Computed values

We ran HSE06 on the (100) surface of shimazakiite-4O (B₂Ca₂O₅) (terminated by CaO (out of Ca₂BO₄), with CaBO₃ (out of Ca₂BO₄) and B beneath, from the bulk band edges) and found that its EA is -0.3 eV. We ran r2SCAN on the (001) surface of double perovskite O₆SbSr₂Y (O-terminated, with 2 Sr beneath, from the bulk band edges) and found that its EA is -0.2 eV. We ran r2SCAN on a neutral Si vacancy (V_Si) in monoclinic Y₂Mo₃Si₄ (yttrium molybdenum silicide) [P2₁/c] (site 4e at 0.41 0.55 0.63, Si-rich) and found that its formation enthalpy is 3.0 eV. When a self-trapped electron in CuHg2AlTe4 [Pmn21] is calculated with r²SCAN+rVV10 (remark: no self-trapped carrier was found), the polaron self-trapping energy is 0.00 eV. We ran HSE06 on a Mg dopant on an Y site (Mg_Y) in triclinic Y₃CuO₆ (yttrium copper oxide) [P1̄] (site 2i at 0.39 0.47 0.73) and found that its trap level E_t − E_v (+/-) is 1.21 eV and its trap depth E_c − E_t (+/-) is 1.05 eV. We ran r²SCAN with HSE06 band edges on a Li dopant on a Sr site (Li_Sr) in monoclinic Sr₄AlNbO₈ (strontium aluminum niobium oxide) [P2₁/c] (site 4e at 0.21 0.22 0.55) (remark: further charges may be stable) and found that its no. of unpaired electrons for defect charge 0 is 1 and its no. of unpaired electrons for defect charge -1 is 0.00. We ran r2SCAN on the (112) surface of tetragonal CuGePZr [P4/nmm] (P-terminated, with Zr₂Cu₂Ge₂ beneath) and found that its WF is 4.4 eV. When the (100) surface of tetragonal YCuSb₂ (yttrium copper antimonide) [P4/nmm] (YCuSb₂-terminated, with YCuSb₂ beneath) is calculated with r2SCAN, the E_surf is 0.8 J/m². When a Si dopant on a Ga site (Si_Ga) in orthorhombic YGaS₃ (yttrium gallium sulfide) [Ama2] (in the growth that favours it most) is calculated with r²SCAN+rVV10 with HSE06 band edges (remark: further charges may be stable), the midgap formation energy is 0.01 eV. We ran r²SCAN with HSE06 band edges on H at an interstitial site (Hᵢ) in monoclinic CuNb₃O₈ (copper niobium oxide) [P2₁/c] (in the growth that favours it most) (remark: further charges may be stable) and found that its midgap formation energy is 1.05 eV. When Si on Hf's site next to Zr on Hf's site in monoclinic HfO2 [P21/c] is calculated with PBE0, the trap level E_t − E_v (+/0) is 1.08 eV and the trap level E_t − E_v (0/-) is 5.11 eV. When the (101̄1) surface of hexagonal H₃O₉P₃Sc₂ [P6₃/m] (H-terminated, with O and ScPO₂ beneath) is calculated with r2SCAN, the E_surf is 0.4 J/m². We ran r²SCAN with HSE06 band edges on a Bi-on-In antisite (Bi_In) in orthorhombic AgBi₂InS₅ (silver bismuth indium sulfide) [Cmc2₁] (in the growth that favours it most) (remark: further charges may be stable) and found that its defect formation energy ΔH_D,q (q = 0, E_F = E_V) is -0.10 eV. When the O–O complex (O_Se–O_Se) in 2H-Se₂W is calculated with HSE06, the E_b (positive means attraction) for O_Se⁰ + O_Se⁰ → (O_Se-O_Se)⁰ is 0.33 eV. We ran r²SCAN with HSE06 band edges on an O interstitial (Oᵢ) in clinoenstatite (MgO₃Si) [P2₁/c] (in the growth that favours it most) (remark: further charges may be stable) and found that its midgap formation energy is 2.63 eV. We ran r2SCAN on an isolated Ba impurity in hexagonal Ti₅Si₃ (titanium silicide) [P6₃/mcm] (remark: it replaces Ti; with a chemical potential of -0.71 eV for the replaced atom) and found that its solution enthalpy referenced to the pure solute element is 4.19 eV. We ran r²SCAN+rVV10 on the (001) surface of orthorhombic As₃In₄P [Pmm2] (terminated by a half layer of In, with 2 As beneath, from the bulk band edges) and found that its EA is 4.4 eV. We ran r2SCAN on a dilute Cu solute in SrAg4Sb2 [R-3m] (remark: it replaces Ag; with a chemical potential of 0.0 eV for the replaced atom) and found that its solution enthalpy referenced to the pure solute element is 0.22 eV. When the (001) surface of orthorhombic BaGe (barium germanide) [Cmcm] (terminated by a half layer of BaGe, with BaGe beneath) is calculated with r2SCAN, the E_surf is 0.6 J/m². When the Mg–vacancy complex (Mg_B–V_N) in h-BN is calculated with HSE06, the trap level E_t − E_v (+/0) is 0.82 eV, the trap depth E_c − E_t (+/0) is 4.73 eV, the trap level E_t − E_v (0/-) is 4.33 eV, the trap depth E_c − E_t (0/-) is 1.22 eV, the trap level E_t − E_v (-/2-) is 5.42 eV and the trap depth E_c − E_t (-/2-) is 0.13 eV. We ran r2SCAN on a neutral La vacancy (V_La) in tetragonal LaFe₉Si₄ (lanthanum iron silicide) [I4/mcm] (La-rich) and found that its energy of formation with atoms fixed at their unrelaxed positions is 5.04 eV and its Δμ_tot is 1.1 Bohr magnetons. When an isolated Al impurity in CsCl-type FeRh is calculated with r2SCAN (remark: it replaces Fe), the enthalpy of solution at saturation is 0.09 eV and the ΔV on adding the solute is -0.6 Å³ per solute atom. We ran r²SCAN+rVV10 on the (001) surface of C12H8Ag2FeN8 [C2/c] (ending in half a plane of Ag over CH, from the bulk band edges) and found that its IP is 5.1 eV. We ran r²SCAN+rVV10 with HSE06 band edges on a F dopant on a Se site (F_Se) in monoclinic Ge₂SeTe [Pm] and found that its trap level E_t − E_v (0/-) is 0.00 eV and its trap depth E_c − E_t (0/-) is 0.20 eV. When an Al dopant on a Si site (Al_Si) in tetragonal Se₂Si [I4/mcm] (in the growth that favours it most) is calculated with r²SCAN+rVV10 with HSE06 band edges, the midgap formation energy is 0.26 eV. When the N–Sn complex (N_Ge–Sn_Ge) in diamond-cubic Ge [Fd3̄m] is calculated with HSE06, the E_b (positive means attraction) for N_Ge⁺ + Sn_Ge⁰ → (N_Ge-Sn_Ge)⁺ is 0.51 eV, the E_b (positive means attraction) for N_Ge⁰ + Sn_Ge⁰ → (N_Ge-Sn_Ge)⁰ is 0.47 eV and the E_b (positive means attraction) for N_Ge⁻ + Sn_Ge⁰ → (N_Ge-Sn_Ge)⁻ is 0.39 eV. We ran r2SCAN on the (111) surface of Cu3Au-type InNi₃ (InNi3-terminated, with InNi3 beneath) and found that its sphere-integrated magnetisation of the outermost nickel atoms is 0.49 Bohr magnetons. We ran r²SCAN+rVV10 on rhombohedral C₂La₄S [R3̄m] and found that its E_exf is 61.9 meV/Å², its E_exf is 116 meV atom⁻¹, its exfoliation energy relative to a lower-energy bulk stacking is 64.6 meV/Å², its monolayer density of states at the Fermi level is 0.48 per eV per atom and its Φ_monolayer is 3.47 eV. We ran r²SCAN+rVV10 on the (001) surface of orthorhombic CsTmZnTe₃ (cesium thulium zinc telluride) [Cmcm] (terminated by a half layer of CsZnTe, with Te beneath) (remark: 4f levels left out) and found that its directionally averaged tensile surface stress is 0.1 N/m. We ran DD-RSH-CAM on a F dopant on a Se site (F_Se) in rhombohedral Ba₂SSe [R3̄m] (remark: further charges may be stable) and found that its trap level E_t − E_v (+/0) is 3.55 eV and its trap depth E_c − E_t (+/0) is 0.04 eV. We ran r2SCAN on the Si_Y–Y_Si double antisite in beta-O₇Si₂Y₂ (charge: 0) and found that its energy cost of swapping two nearby atoms is 4.34 eV. We ran r2SCAN on the random-alloy phase of ZnS₀.₇₄₅Se₀.₂₅₅ [F4̄3m] and found that its formation energy per atom is -0.9 eV/atom.